Within PBEsol, a neutral vacancy on the silicon sublattice (V(Si)) (next to 3 C) in orthorhombic Si4C3Ge in #31 (calculated in a cell of 32 atoms) is found to have an electronic density of states near the Fermi level (within about 0.4 eV) of 0.119 states/eV per atom. Nb3B4 in Immm was studied in PBEsol, where its electronic density of states near the Fermi level (within about 0.4 eV) equals 0.297 states/eV per atom. Hf substituting for Zr (site 2 of 2) in Zr4TiN5 in R-3m (25% Hf) was studied in PBEsol, where its electronic density of states near the Fermi level (within about 0.4 eV) equals 0.343 states/eV per atom. Within PBEsol+D3(BJ), rhombohedral BaMgAgGa in #160 is found to have an electronic density of states near the Fermi level (within about 0.4 eV) of 0.634 states/eV per atom. Iron substituting for chromium (Fe(Cr)) in hexagonal Cr2N (doped with 5.56% iron) was studied in LDA, where its electronic density of states near the Fermi level (within about 0.4 eV) equals 1.100 states/eV per atom, its degree of spin polarisation around E_F equals -0.26 %, its total spin moment m_s of the cell equals 0.233 Bohr magnetons and its largest local magnetic moment (spin contribution) equals 0.216 Bohr magnetons. Bi substituting for Te (site 1 of 3) in Hf2TiSe3Te3 in P3m1 (1 in 12) was studied in rVV10, where its electronic density of states near the Fermi level (within about 0.4 eV) equals 0.353 states/eV per atom. Within GFN1-xTB (tight binding), orthorhombic GeSiC3 in #44 (remark: doubtful: the average over energy may be far from the value at the Fermi level itself, and can even change the other way) is found to have an electronic density of states near the Fermi level (within about 0.4 eV) of 0.077 states/eV per atom. A neutral vacancy on the copper sublattice (V(Cu)) in tetragonal ZrRhCuSi2 in #119 (calculated in a cell of 25 atoms) was studied in rMS-RPBEl, where its electronic density of states near the Fermi level (within about 0.4 eV) equals 0.479 states/eV per atom. A neutral Ti vacancy (site 2 of 2) in WTi2IrO8 in Cmm2 (24-atom cell) was studied in HSE06, where its electronic density of states near the Fermi level (within about 0.4 eV) equals 0.168 states/eV per atom. Within PBEsol, a neutral copper interstitial (Cu(i)) in rhombohedral Mg2Sc3MnS8 in #166 (calculated in a cell of 28 atoms) is found to have an electronic density of states near the Fermi level (within about 0.4 eV) of 0.113 states/eV per atom, a degree of spin polarisation around E_F of 86.69 %, a total spin moment m_s of the cell of 9 Bohr magnetons and a largest local magnetic moment (spin contribution) of 3.883 Bohr magnetons. Within r2SCAN, phosphorus substituting for arsenic (P(As)) (6-fold site) in hexagonal La2PtAs2 in #194 (1 out of 12) is found to have an electronic density of states near the Fermi level (within about 0.4 eV) of 0.217 states/eV per atom. Neutral antisite iron on the cobalt sublattice (Fe(Co)) (site 2 of 3) in orthorhombic FeCo5Al6 in #65 (calculated in a cell of 36 atoms) was studied in PBEsol, where its electronic density of states near the Fermi level (within about 0.4 eV) equals 0.568 states/eV per atom. Within WC, a neutral vacancy on the ruthenium sublattice (V(Ru)) (site 1 of 2) in cubic Ti6Ru7Al16 in #225 (calculated in a cell of 29 atoms) is found to have an electronic density of states near the Fermi level (within about 0.4 eV) of 0.736 states/eV per atom. Within HSE06, rhodium substituting for cobalt (Rh(Co)) in orthorhombic Hf3Co in #63 (doped with 16.7% rhodium) is found to have an electronic density of states near the Fermi level (within about 0.4 eV) of 0.810 states/eV per atom. Within HSE06, a neutral Ar interstitial in Cu2SiSe3 in Imm2 (30-atom cell) is found to have an electronic density of states near the Fermi level (within about 0.4 eV) of 0.020 states/eV per atom. A neutral vacancy on the vanadium sublattice (v(V)) in cubic VIr7 in #225 (calculated in a cell of 32 atoms) was studied in LDA, where its electronic density of states near the Fermi level (within about 0.4 eV) equals 0.871 states/eV per atom.